At the DD-r2SCAN level, O on As's site next to a vacancy of As in zinc-blende GaAs (F-43m) (net spin 1 μB at charge +1 and 0 μB at charge 0, in a metastable form at charge +1) (remark: one charge is never the lowest (negative U); one vibration describes it poorly; from an extrapolated curve; such values missed their lab check) shows a Huang Rhys factor (charge +1, from the geometry of charge 0) of 51. At the DD-PBE0 on HSE06 geometries level, Ca$_{\mathrm{Ga}}$-Sc$_{\mathrm{Ga}}$ in gallium(III) nitride (charge +1, spin 1, about Cs symmetry, nucleus: Sc with 4 N at 2.02 to 2.08 Å, part of the defect, 4.84 Å from the atom with the most spin) shows a net spin on the atom (in its Voronoi cell) of 0.001 electrons.